Simulation summary

Formula & Case & Functional & Remark & Charged-state formation energy (q = 0) [eV] & Charged-state formation energy (q = -1) [eV] & Charged-state formation energy (q = -2) [eV] \\
\hline
O$_{2}$ interstitial in melt-quenched amorphous InGaZnO$_{4}$ (quench rate: 3 K/ps) & at a site beside a void where it rests at charge 0 as a triplet O2 molecule, with O bonded to Zn at 2.25 Å, and O bonded to In at 2.52 Å, Fermi level at the conduction band minimum, against O2 gas & DD-PBE0 & a learned potential made the glass; not checked against measurements, and a related check on crystals missed; without dispersion; one site in one model & 1.34 & -0.05 & -0.91 \\